crystal & case & method & remark & result \\
\hline
α-cristobalite SiO2(101) with 4.9 single silanols per nm² & reaction O-H* + Ru(EtCp)(dmpd) → O-Ru(EtCp)* + Hdmpd (first ligand exchange; dmpd = 2,4-dimethylpentadienyl), 1.63 nm² cell & rev-vdW-DF2//r²SCAN+rVV10 & r2SCAN+rVV10 missed its lab check on barriers & E$_{a}$ from the adsorbed state 1.08 eV; E$_{TS}$ − E(separated reactants) 0.19 eV; activation energy of the reverse reaction starting from the adsorbed products 0.59 eV; overall kinetic barrier for reaction and desorption (largest cumulative climb between any state and a later one) 2.34 eV \\
Si(100)-(2×1), with one H on each dimer atom & etch step (*Ge)(*Si)(*SiH)SiF + HF(g) → (*Ge)(*Si)SiF2 + *SiH2 (HF breaking the Si-Si dimer bond; Ge in place of one of the site's Si neighbours), 1.18 nm² cell & ωB97M-V//r²SCAN+rVV10 & r2SCAN+rVV10 missed its lab check on barriers & E$_{a}$ from the adsorbed state 1.62 eV; E$_{TS}$ − E$_{separated}$ reactants 1.25 eV; E$_{b}$,rev 2.89 eV \\